DFT results

At the HISS level, the (101̄1) facet of CaMg₂P₂O₈ [P3̄] (11.5-Å-thick slab) shows a calculated VBM–CBM gap of 7.05 eV.
According to MS-B86bl, the (001) facet of thenardite-type cadmium orthosilicate (5.9-Å-thick slab) has a calculated VBM–CBM gap of 1.67 eV.